DFT results

α-cristobalite SiO2(101) with 4.9 Si-H per nm², recoil ejection of SiH from the surface, kick along the outward normal to the group SiH as a whole, which has 3 Si-O bonds to the surface and whose Si lies 1.35 Å below the highest atom, 1.63 nm² cell at 0 K, one trajectory after a recoil of 23.13 eV by r²SCAN molecular dynamics => force pulling the SiH back (at 55.09 fs) 0.95 eV/Å, force pulling the SiH back (at 69.96 fs) 0.68 eV/Å, force pulling the SiH back (at 86.58 fs) 0.20 eV/Å